Computed values

LDA+SOC predicts that AgAuCo4Hf2 in I4/mmm (remark: doubtful: it includes the strain energy of another functional's geometry) has a mixing enthalpy with respect to P4/mmm HfCo2Au and P4/mmm HfCo2Ag of -1.678 meV/atom.